Computed values

formula, symmetry, functional, result
Nb3CSe3, P2_1/m, r2SCAN meta-GGA, reflectivity (450 nm) 37 %; reflectivity (550 nm) 47 %; reflectivity (633 nm) 51 %; reflectivity (650 nm) 51 %
La3Ni8Zn3, Immm, r2SCAN meta-GGA, reflectivity (450 nm) 53 %; reflectivity (550 nm) 56 %; reflectivity (633 nm) 58 %; reflectivity (650 nm) 58 %
SrUO2N, I4/mcm, r2SCAN meta-GGA, electron mass m* in the basal (ab) plane 1.6 m0; m_e*[001] 5.5 m0
K2LaAcO4, P2/m, r2SCAN meta-GGA, elastic constant C46 -2.1 GPa
Rb3YSc2Te6, C2/m, r2SCAN+rVV10 shifted to the HSE06 gap, "calculated onset–gap separation (E_onset − E_gap) 0.72 eV; E_onset (direct absorption, α = 10/μm) 2.56 eV; α_dir(589 nm) 0.00 per μm; η_max of an ideal 0.5 μm thick solar cell (direct transitions only) 8.8 %"
Rb2SnIBr5, I4mm, r2SCAN+rVV10, average Bader volume of Rb 29.9 Å³; average Bader volume of Sn 14.8 Å³; average Bader volume of I 45.1 Å³; average Bader volume of Br 38.6 Å³
VNi7Sb2As2, I4/mmm, r2SCAN meta-GGA, resistivity–mean free path product along the worst axis 85.5 ×10⁻¹⁶ Ω m²; spin polarization P of the electric current -10 %
LiFeMo2O8, P-1, r2SCAN+U, average partial charge on lithium by Bader partitioning 0.92 e; average partial charge on iron by Bader partitioning 2.02 e; average partial charge on molybdenum by Bader partitioning 2.80 e; average partial charge on oxygen by Bader partitioning -1.07 e